Within r2SCAN, the (011) AlNTi3 surface (Cmcm) is found to have a work function of 3.84 eV.